DFT results

Q: What does LAK on r2SCAN geometries give for an O atom (bonded to 2 Ga and 1 Zn; 3.36 Å from the defect) at interstitial H (charge -1; as H on metal; nearest metals In at 1.8 Å, In at 3.0 Å, Ga at 3.1 Å, Ga at 3.2 Å and Ga at 3.2 Å) in amorphous In-Ga-Zn oxide (In:Ga:Zn = 1:4:1) (remark: such values missed their lab check; a learned potential made the glass; usually not the lowest form at this charge; includes a lasting rearrangement of the glass)?
A: The nuclear quadrupole coupling constant C_Q of ¹⁷O is 2.03 MHz.

Task: estimate the r2SCAN result for an O atom (bonded to 3 In and 1 Zn; 2.77 Å from the defect) at an O vacancy (charge +2; the missing O was bonded to 3 In; nearest metals In at 2.3 Å, In at 2.7 Å, In at 2.8 Å, Zn at 2.9 Å and Zn at 3.0 Å) in amorphous indium zinc oxide with an atomic In:Zn ratio of 2:1 (remark: such values missed their lab check; a learned potential made the glass; includes a lasting rearrangement of the glass).
Answer: nuclear quadrupole coupling constant C_Q of ¹⁷O 1.77 MHz and EFG tensor asymmetry 0.86

Q: What does LAK on r2SCAN geometries give for an O atom (bonded to 3 Ga; 3.59 Å from the defect) at an O vacancy holding two H (charge 0; as two H on metals; the missing O was bonded to 3 Ga; nearest metals Ga at 1.7 Å, Ga at 1.9 Å, Ga at 2.0 Å, Ga at 3.2 Å and Zn at 3.2 Å) in amorphous gallium zinc oxide with an atomic Ga:Zn ratio of 5:1 (remark: such values missed their lab check; a learned potential made the glass; includes a lasting rearrangement of the glass)?
A: The nuclear quadrupole coupling constant C_Q of ¹⁷O is 5.20 MHz.

Q: What does HSE06 on r2SCAN geometries give for an O atom (bonded to 1 In and 2 Ga; 2.93 Å from the defect) at an O vacancy holding one H (charge +1; as H on metal; the missing O was bonded to 1 In and 2 Ga; nearest metals Ga at 1.9 Å, Ga at 2.1 Å, In at 2.2 Å, Ga at 3.6 Å and Ga at 3.6 Å) in amorphous indium gallium oxide with an atomic In:Ga ratio of 1:5 (remark: such values missed their lab check; a learned potential made the glass)?
A: The nuclear quadrupole coupling constant C_Q of ¹⁷O is 5.03 MHz.

Task: estimate the HSE06 on r2SCAN geometries result for an O atom (bonded to 1 In and 2 Ga; 3.28 Å from the defect) at an O vacancy holding one H (charge -1; as H on metal; the missing O was bonded to 3 Ga; nearest metals Ga at 1.6 Å, Ga at 2.1 Å, Ga at 2.9 Å, In at 3.1 Å and In at 3.4 Å) in amorphous indium gallium oxide with an atomic In:Ga ratio of 1:2 (remark: such values missed their lab check; a learned potential made the glass; metals trap two of the electrons, and in HSE06 such forms are almost never as stable as charge +1; includes a lasting rearrangement of the glass).
Answer: nuclear quadrupole coupling constant C_Q of ¹⁷O 4.26 MHz

Q: What does r2SCAN give for an O atom (neighbours In at 2.11 Å (which has 5 O), In at 2.12 Å (6 O), In at 2.29 Å (5 O), In at 2.57 Å (6 O); 2.57 Å from the defect) at an O vacancy (charge 0; the missing O was bonded to 3 In; nearest metals In at 1.6 Å, In at 1.9 Å, In at 2.3 Å, In at 3.3 Å and In at 3.5 Å) in amorphous indium gallium oxide with an atomic In:Ga ratio of 2:1 (remark: such values missed their lab check; a learned potential made the glass)?
A: The nuclear quadrupole coupling constant C_Q of ¹⁷O is -3.40 MHz and the EFG tensor asymmetry is 0.51.

Q: What does r2SCAN give for an O atom (neighbours Ga at 1.83 Å (which has 4 O), Ga at 1.85 Å (5 O), Ga at 1.98 Å (4 O); 2.53 Å from the defect) at interstitial H (charge -1; as H on metal; nearest metals Ga at 1.6 Å, Ga at 2.5 Å, Zn at 2.6 Å, Ga at 2.9 Å and Ga at 3.1 Å) in amorphous gallium zinc oxide with an atomic Ga:Zn ratio of 2:1 (remark: such values missed their lab check; a learned potential made the glass; usually not the lowest form at this charge)?
A: The nuclear quadrupole coupling constant C_Q of ¹⁷O is 6.09 MHz and the EFG tensor asymmetry is 0.52.